First-principles data

metathesis reaction Ti(CH3)Cl3 + AlH3 → TiH(CH3)Cl2 + AlH2Cl in the gas phase
functional: collision-limit rate theory on PW6B95-D3(BJ)//ωB97X-D3(BJ)
remark: not checked against measurements; no saddle was found, and the real rate may be far lower
log10 k∞ at 100 °C (upper limit, k∞ in cm³ molecule⁻¹ s⁻¹): -11.9
log10 k∞ at 200 °C (upper limit, k∞ in cm³ molecule⁻¹ s⁻¹): -11.0
log10 k∞ at 300 °C (upper limit, k∞ in cm³ molecule⁻¹ s⁻¹): -10.4
log10 k∞ at 400 °C (upper limit, k∞ in cm³ molecule⁻¹ s⁻¹): -10.1

lithium- and hafnium-codoped wurtzite GaN, with 8.33% and 16.7% of cation sites occupied, respectively, no applied stress, one SQS realization with cell contents Ga36Hf8Li4N48
functional: LDA
remark: not checked against measurements
unit-cell dimension a: 3.230 Å
c lattice parameter: 5.138 Å

fluorinated wurtzite ZnO(10-10), with 11.9 F per nm², reaction ZnBr2* → Zn vacancy + ZnBr2(g) at a top Zn atom (originally bonded to 4 F and 1 O), 1.34 nm² cell
functional: HSE06-D3(BJ)//r²SCAN+rVV10
remark: not checked against measurements; a state may be metastable; the surface is metastable, as it has a lower form
ΔE_des of the etch product: 2.40 eV

fluorinated monoclinic ZrO2(-111), with 18.0 F per nm², reaction Zr* + 4 F* + C2H6(g) → Zr vacancy + ZrF3(C2H5)(g) + HF(g) at a top Zr atom (originally bonded to already come out onto the surface, 6.4 Å from its site, and has 6 F), in a rebuilt form of the surface, 1.33 nm² cell
functional: HSE06-D3(BJ)//r²SCAN+rVV10
remark: r2SCAN+rVV10 missed its lab check on which materials etch; the surface has many rebuilt forms, and lower ones may exist; the surface is metastable, as it has a lower form
overall energy of reaction per atom etched: 4.78 eV

extra ruthenium atom in fluorosilicate glass (SiOF) with F content of 7%, charge state q = +2, electron chemical potential at midgap, average over the cells' most stable sites
functional: DD-PBE0 on r²SCAN geometries
remark: not checked against measurements; the glass is a bond-switching model
insertion energy relative to an isolated Ru atom: -0.73 eV

surface-bound AlF on the (321) facet of molybdenum, A = 1.11 nm²
functional: optB88-vdW//rev-vdW-DF2
remark: not checked against measurements
coverage-averaged adsorption energy at 0.9/nm², per adsorbate, negative when stable: -2.96 eV
coverage-averaged adsorption energy at 5.4/nm², per adsorbate, negative when stable: -3.10 eV
coverage-averaged adsorption energy at 10.8/nm², per adsorbate, negative when stable: -2.99 eV
coverage-averaged adsorption energy at 12.6/nm², per adsorbate, negative when stable: -2.90 eV
coverage-averaged adsorption energy at 14.4/nm², per adsorbate, negative when stable: -2.80 eV
coverage-averaged adsorption energy at 16.2/nm², per adsorbate, negative when stable: -2.74 eV

InGaZnO4 in a low-density amorphous state at 4.75 g/cm³, O atom (bonded to 2 Ga and 2 Zn; to 2 Ga and 1 Zn without the defect; 3.43 Å from the defect) at interstitial H (charge -1; as a hydroxyl; nearest metals Ga at 2.4 Å, Zn at 2.5 Å, In at 2.5 Å, Zn at 3.0 Å and In at 3.0 Å)
functional: HSE06 on r²SCAN geometries
remark: such values missed their lab check; a learned potential made the glass; it may ionize in a larger cell; metals trap two of the electrons, and in HSE06 such forms are almost never as stable as charge +1
C_Q(¹⁷O): -2.81 MHz

[MnCl3(H2O)3](aq), octahedral geometry, quintet state
functional: B3LYP-D4/C-PCM with no outer waters
internuclear distance between the most positively charged H and the O bonded to it: 0.973 Å
vibrational ZPE: 200.6 kJ/mol
manganese coordination number (CN): 6